Calculated properties

## amorphous multicomponent oxide with In, Ga and Zn cations in a mole ratio of 2:1:3, O atom (bonded to 1 In, 1 Ga and 1 Zn; 3.29 Å from the defect) at interstitial H (charge -1; as a hydroxyl; nearest metals Ga at 2.4 Å, Zn at 2.5 Å, Zn at 2.5 Å, In at 2.5 Å and Zn at 2.6 Å)
LAK on r²SCAN geometries results
remark: such values missed their lab check; a learned potential made the glass; it may ionize in a larger cell; metals trap two of the electrons, and in HSE06 such forms are almost never as stable as charge +1; includes a lasting rearrangement of the glass
nuclear quadrupole coupling constant C_Q of ¹⁷O: 3.92 MHz

## amorphous multicomponent oxide with In, Ga and Zn cations in a mole ratio of 3:1:2, In atom (bonded to 5 O; 3.93 Å from the defect) at interstitial H (charge -1; as H on metal; nearest metals Zn at 1.7 Å, In at 1.9 Å, Ga at 2.4 Å, Zn at 3.2 Å and In at 3.3 Å)
DFT (r2SCAN) results
remark: not checked against measurements; a learned potential made the glass; usually not the lowest form at this charge; without the cell's charged background, about 0.2 eV higher per unit of positive charge; with the core hole its sign may differ
initial-state indium 1s core-electron binding energy minus its mean value in the film without defects: -0.19 eV
initial-state indium 1s core-electron binding energy minus that of the same atom without the defect: 0.02 eV